Calculated properties

Task: estimate the r2SCAN+rVV10 result for W3MoSe4S4 (space group P-6m2).
Answer: E_hull 14 meV/atom, cohesive energy 5.31 eV per atom, mass density 7.81 g/cm³ and formation energy with SOC -0.768 eV per atom

Task: estimate the DFT (r2SCAN) result for H7Na3Ru (space group #136).
Answer: E_hull 0.0 meV/atom, cohesive energy 2.69 eV per atom and mass density 2.50 g/cm³